Computed values

With DFT (LDA), we obtain for C2HfSi (R3m) ((0001)-plane biaxial strain: +0.5%) a cell volume per atom of 13 Å3/atom. With DFT-PBE, we obtain for 2H-SiC (P63mc) (at 5 GPa) a calculated electronic band gap of 2.3 eV. Experiment gives SiC (2H, P63mc) at ambient pressure a band gap of 3.2 eV.